Computed values

one added water molecule (whole or as two hydroxyls) in amorphous In-Ga-Zn oxide (In:Ga:Zn = 1:2:1), at a site beside a void where it rests at charge 0 as two hydroxyls, with O bonded to Ga at 1.96 Å, Ga at 1.98 Å, and O bonded to In at 2.22 Å, In at 2.27 Å, In at 2.28 Å | HSE06 (relaxed in HSE06) (remark: a learned potential made the glass; not checked against measurements, and a related check on crystals missed; one site in one model; includes a lasting rearrangement of the glass) | energy as two hydroxyls less that as the whole molecule -0.76 eV
one vanadium atom on an unsupported 1H-WS<sub>2</sub> monolayer with two neighbouring columns of sulfur removed | RPBE on r²SCAN+rVV10 geometries (remark: the same calculation in r2SCAN+rVV10 missed its lab check; a lower state that displaces an atom of the sheet isn't counted) | binding energy (at its deepest site, against the free atom, positive if bound) 3.71 eV | energy relative to an adatom on the pristine sheet (at its deepest site) -2.16 eV
a-As<sub>2</sub>Se<sub>3</sub>, reaction As-Se + HF → As-F + H-Se of one molecule with one As-Se bond, one bond chosen for product stability, 2.43 Å long, coordination 3 Se at the attacked As and 2 As at the leaving Se, angle at that Se 88° | r²SCAN+rVV10 (remark: this method missed its lab check on reaction energies; a learned potential made the glass) | free energy of reaction (each gas at 1 bar, 25 °C) 0.38 eV | free energy of reaction (each gas at 1 bar, 400 °C) 0.89 eV | free energy of reaction (each gas at 1 bar, 900 °C) 1.52 eV
a-In–Ga–Zn–O with cation ratio In:Ga:Zn = 2:1:2, Ga atom (bonded to 4 O; 2.94 Å from the defect) at an O vacancy holding two H (charge +2; as one H on metal and a hydroxyl; the missing O was bonded to 3 In and 1 Zn; nearest metals Zn at 1.9 Å, In at 2.1 Å, In at 2.2 Å, Ga at 3.7 Å and In at 3.8 Å) | r²SCAN (remark: not checked against measurements; a learned potential made the glass; without the cell's charged background, about 0.2 eV higher per unit of positive charge; with the core hole its sign may differ) | initial-state Ga 1s binding-energy shift (relative to its element's mean in the defect-free film) -0.12 eV | initial-state Ga 1s binding-energy shift (relative to the same atom without the defect) -0.03 eV
cubic Mo (space group Im-3m, #229), C_i–S_Mo defect pair, 108-site supercell, pair distance 1.77 Å, no shared host neighbors, C coordinated to 5 Mo | r²SCAN (remark: not checked against measurements; the interaction reaches far, so further shells and periodic images may matter) | binding energy (positive if they attract) 0.941 eV
alpha-Al2O3 (space group R-3c), Zn on Al's site next to a vacancy of O, charge 0, spin 1/2, about C1 symmetry, nucleus: O with 4 Al at 1.85 to 2.01 Å, 4.01 Å from the atom with the most spin | HSE | principal ¹⁷O hyperfine value (smallest in size) -22.4 MHz | principal ¹⁷O hyperfine value (middle in size) -22.5 MHz | principal ¹⁷O hyperfine value (largest in size) -36.1 MHz | core-polarization part of the isotropic ¹⁷O hyperfine coupling 3.12 MHz
reaction Ir(CH2CHCHCH2)(Cp)* → Ir(cyclo[CCHCHCHCH])(CH2CHCHCH2)* + H* on Ir(211) precovered with 7.7 O per nm², simulation cell of 1.82 nm² in the surface plane | harmonic transition-state theory on RPBE//rev-vdW-DF2 (remark: may be too fast, as any rise to the separated fragments isn't counted; the reactant is unbound in this method, so this means little) | log10 of the forward rate constant in s⁻¹ (200 °C) -0.9 | log10 of the forward rate constant in s⁻¹ (300 °C) 1.5 | log10 of the forward rate constant in s⁻¹ (400 °C) 3.1
Ta(CH<sub>3</sub>O)<sub>4</sub>(HCHO) + H<sub>2</sub>O abstraction channel of the gas-phase Ta(CH<sub>3</sub>O)<sub>5</sub> + OH reaction | r²SCAN-D4//ωB97X-D3(BJ) (remark: the same calculation in ωB97M-V missed its lab check on transition metals' reaction enthalpies) | reaction enthalpy at 298 K -108.6 kJ/mol